Computed values

AgAu$_{8}$Pd$_{2}$ [C2/m] by SG4 => DOS within ~0.4 eV of E$_{F}$ 0.328 states/eV per atom
ordered Cd$_{0.6}$Hg$_{0.4}$Se$_{0.8}$Te$_{0.2}$ [P1], Cu$_\text{Hg}$ (next to 2 Se and 2 Te), sublattice concentration 1/6 by B3LYP => theoretical largest E$_{g}$ near the Fermi energy 0.329 eV, theoretical occupied-unoccupied gap 0.000 eV
Al$_{2}$In$_{2}$NAs$_{3}$ [Amm2], neutral v$_\text{Al}$, 32 atoms per supercell by r2SCAN-L => DOS within ~0.4 eV of E$_{F}$ 0.312 states/eV per atom
NiCu2Al [I-4m2], (100) surface, 9.1 Å film by DFT-PBEsol => work function Φ 4.63 eV
CoTi$_{6}$Se$_{2}$ [P31m], neutral Co$_\text{Se}$, 27-atom supercell, referenced to the pure elements by PET-OMat-S (machine-learned potential) => defect formation enthalpy ΔH$_{f}$ 2.19 eV
ZrNbRuC [P-6m2], Ta substituting for Nb, 1 in 8 by PBEsol+DMFT => largest local d moment surviving at long times in the paramagnet 0.108 Bohr magnetons, largest instantaneous d-shell magnetic moment 1.674 Bohr magnetons
AlZnCuSc [F$\bar{4}$3m], Y$_\text{Sc}$, sublattice concentration 1/8 by SOGGA (remark: doubtful: it includes the strain energy of another functional's geometry) => substitution energy 0.21 eV
stannite ZnCu$_{2}$GeS$_{4}$, Cr$_\text{Cu}$, sublattice concentration 1/10 by optB88-vdW => net spin magnetization integrated over the cell 4.947 Bohr magnetons, largest atomic spin magnetic moment 4.098 Bohr magnetons